When AgBS₂ (No. 122) is calculated with r²SCAN, the ρ_calc is 4.70 g/cm^3, the formation energy with respect to competing phases is 44 meV per atom and the atomisation energy per atom is 4.07 eV atom⁻¹.
We ran r²SCAN on LuPt3B (P4mm) and found that its magnetic moment per atom is 0.00 μ_B/atom.
We ran r2SCAN+rVV10 on HfMgBr₆ (No. 148) and found that its magnetic moment per atom is 0.00 μ_B/atom.
We ran r²SCAN on Ru₂B (No. 164) and found that its ρ_calc is 10.29 g/cm^3, its atomisation energy per atom is 6.16 eV atom⁻¹ and its electronic density of states at the Fermi level N(EF) is 1.122 per eV per atom.
We ran BEEF-vdW, on RPBE's structures on a (001)-oriented PdBaGe₂ surface (No. 59) and found that its C adsorption energy (BEEF-vdW) is 3.96 eV, its ΔE_CH₃* (BEEF-vdW) is 0.77 eV and its ΔE_C* − ΔE_CH₃* (BEEF-vdW) is 3.19 eV.
When GaPd₄Ge₃ (No. 6) is calculated with r²SCAN, the average vacancy-set energy is 1.20 eV.
When a (20-21)-oriented CrTiAs₂ surface (No. 164) is calculated with r²SCAN, the vacuum work function is 4.37 eV.
When Mg₅La₃ (No. 65) is calculated with PBEsol, harmonic, the lowest non-acoustic phonon frequency at Γ using the PBEsol functional (negative values denote imaginary modes) is 34 1/cm, the ω_max(Γ) (PBEsol, no NAC) is 213 1/cm, the lowest cell-doubling zone-boundary phonon frequency from PBEsol (imaginary frequencies given as negative) is -33 1/cm, the largest imaginary phonon frequency from PBEsol (shown as negative, 0 if none) is -33 1/cm and the upper edge of the PBEsol phonon spectrum is 214 1/cm.
When a (001)-oriented V₁₀Mg₉O₂₄ surface (No. 2) is calculated with r2SCAN+U (remark: with the H2O split), the energy change upon H₂O adsorption on a metal or metalloid ion is -2.05 eV and the E_ads(CO) − E_ads(H₂O) on a metal or metalloid ion is 0.74 eV.
We ran r2SCAN+rVV10 on GaNdSb₂ (No. 122) and found that its modulus of rigidity is 38 GPa and its Young's modulus is 97 GPa.
We ran r²SCAN on a P interstitial in BeZnGe₂N₄ (No. 82) (remark: with one N atom pushed out of its site, with the framework broken) and found that its binding energy of a single interstitial P atom is -6.64 eV.
When TaB (Cmcm) is calculated with r2SCAN+rVV10, the ρ_calc is 14.26 g/cm^3, the formation energy with respect to competing phases is -70 meV per atom, the atomisation energy per atom is 8.22 eV atom⁻¹ and the electronic density of states at the Fermi level N(EF) is 0.20 per eV per atom. Measurements on TaB (Cmcm) find a density of 14.2 g/cm³ (orthorhombic, 298 K).
When InY₂Se (No. 166) is calculated with r2SCAN+rVV10, the ρ_calc is 5.85 g/cm^3, the formation energy with respect to competing phases is 41 meV per atom, the atomisation energy per atom is 4.81 eV atom⁻¹ and the electronic density of states at the Fermi level N(EF) is 0.42 per eV per atom.
We ran r2SCAN+rVV10 on C5H8O5N2 (P-1) and found that its magnetic moment per atom is 0.00 μ_B/atom.
We ran HSE on Ta₂Ra₂O₇ (No. 63) and found that its theoretical Eg^dir is 4.52 eV, its theoretical band-gap energy (incl. SOC) is 4.42 eV, its ρ_calc is 9.16 g/cm^3 and its formation energy with respect to competing phases is 30 meV per atom.
We ran r2SCAN+rVV10 on the (010) surface of CsZnInSe3 (Cmcm) and found that its E_vac − E_VBM is 2.90 eV.